compound; symmetry; functional; result
monoclinic Mg4GeSe2S3; #8; DFT-PBEsol; "avg. distance from S to its 6 NNs 2.643 angstrom; avg. distance from Se to its 6 NNs 2.707 angstrom"
orthorhombic Pb2Sn2Se2TeS; #25; DFT-r2SCAN; avg. distance from S to its 6 NNs 3.048 angstrom